Simulation summary

Calculations on the gas-phase reaction LaCl3(py) → LaCl3 + pyridine (py: pyridine) with ωB97M(2)//PBE0-D3(BJ) (remark: not checked against measurements) yield a bond dissociation enthalpy at 298 K of 135.4 kJ/mol.
With transition-state theory on r2SCAN+rVV10, we obtain for the reaction [C5H7O2]* + Mo(NMe2)4 → NMe2* + [C5H7O2]Mo(NMe2)3* (Mo(NMe2)4 = tetrakis(dimethylamido)molybdenum) at a full inhibitor layer of acetylacetone (enol) (bound by Hacac → C5H7O2* + ½ H2; 3.4 per nm²) on bare TiN(100) (1.78 nm² cell, gas at 10 Pa) (remark: not checked against measurements; a structure isn't fully relaxed; from a constrained structure, not a true saddle; its electronic state is in doubt; the final products' energy is unknown; with estimated vibrations) a log10 of the net rate per site in s⁻¹ at 150 °C, ignoring competing reactions of -48.4, a log10 of the net rate per site in s⁻¹ at 250 °C, ignoring competing reactions of -40.4 and a log10 of the net rate per site in s⁻¹ at 350 °C, ignoring competing reactions of -35.0.
Calculations on interstitial H (charge 0; as H on metal; nearest metals Zn at 1.8 Å, Zn at 1.9 Å, Ga at 2.5 Å, Zn at 2.8 Å and Ga at 3.2 Å) in amorphous InGaZnO$_4$ quenched at 3 K/ps with r²SCAN (remark: not checked against measurements; a learned potential made the glass; the structure isn't a minimum in HSE06; this form is never the stable one in HSE06) yield a standard deviation of the full EPR spectrum due to In, Ga and H hyperfine splittings of 15.7 mT, an rms width of the whole ESR spectrum from In, Ga and H hyperfine coupling with the dominant nucleus omitted of 7.2 mT and a spin participation number divided by the number of atoms in the cell (N ≈ 170) of 0.041.
Calculations on tellurium on the oxygen site (TeO) in monoclinic hafnia (O site type: 3 × Hf at mean 2.08 Å, spin polarization 1 μB at q = +3 and 0 μB at q = +2, metastable minimum used for q = +3) with r²SCAN (remark: it has rearranged away from the named sites; one charge is never the lowest (negative U); such values missed their lab check) yield an emission linewidth at 0 K for electron capture by the +3 charge state of 0.50 eV.
With harmonic transition-state theory on optB88-vdW//rev-vdW-DF2, we obtain for the reaction IrCp(CO)* → Ir(CO)* + (Cp)* on Al/Ir-terminated IrAl(110) (remark: the same calculation in rev-vdW-DF2 missed its lab check on barriers) a log10(k$_f$/s⁻¹) at 200 °C of 3.7, a log10(k$_f$/s⁻¹) at 300 °C of 5.3, a log10(k$_f$/s⁻¹) at 400 °C of 6.4 and a lg(k$_{rev}$/s⁻¹) at 300 °C, site-normalised, unit coverages of 9.7.
Calculations on 3-hexyne adsorbed on amorphous Si2N2O with 1.7 NH2, 3.4 OH and 3.4 NH per nm² (non-dissociative adsorption, θ = 0.85 nm⁻²) with r2SCAN+rVV10 (remark: not checked against measurements; one small patch, and a learned potential made the glass; the surface is metastable, as it has a lower form) yield an adsorption energy E$_{ads}$ (negative = exothermic) of -0.75 eV.
Calculations on an O atom (bonded to 4 In at 2.17 to 2.32 Å) in amorphous InZnO_x (In/Zn = 1/1) (pristine, quenched model 2) with r²SCAN (remark: such values missed their lab check; a learned potential made the glass) yield a ¹⁷O NMR quadrupolar coupling parameter C_Q of -0.75 MHz and a quadrupole asymmetry parameter η of 0.57.
Calculations on gaseous BMe2(NEt2) (name: (diethylamino)dimethylborane) with r2SCAN-D4//ωB97X-D3(BJ) (remark: not checked against measurements) yield an AIE of 7.91 eV.